Calculated properties

## MgFe4O5 (space group P-1)
PBEsol+DMFT at 600 K results
minimum of the magnetic-ion character at the VBM and at the CBM (DMFT, 0 if gapless or if the gap is set by a wide band): 0.00 %

## tetragonal AcFeSiH (space group P4/nmm, No. 129), double counting: fixed, bands: pbesol, kelvin: 600
PBEsol+DMFT at 600 K with a fixed double counting results
minimum of the magnetic-ion character at the VBM and at the CBM (DMFT, 0 if gapless or if the gap is set by a wide band): 0.00 %

## tetragonal NiPd3Cu2 (space group P4/mmm, No. 123), double counting: fixed, bands: pbesol, kelvin: 600
PBEsol+DMFT at 600 K with a fixed double counting results
minimum of the magnetic-ion character at the VBM and at the CBM (DMFT, 0 if gapless or if the gap is set by a wide band): 0.00 %

## orthorhombic Y3Fe4Si6 (space group Cmmm, No. 65), double counting: fixed, bands: r2scan, kelvin: 600
r2SCAN+DMFT at 600 K with a fixed double counting results
minimum of the magnetic-ion character at the VBM and at the CBM (DMFT, 0 if gapless or if the gap is set by a wide band): 0.00 %